First-principles data

monoclinic Al₃Nb₂ (C2/m), (100) slab, slab thickness = 10.4 Å by optB86b-vdW (remark: doubtful: it includes the strain energy of another functional's geometry) => surface energy σ 2.0 J/m2
TiPt (P4/mmm), (110) surface, 5.9 Å film by DFT (PBEsol) => mean density of states in a window of roughly ±0.2 eV centred on E_F 1.527 states/eV per atom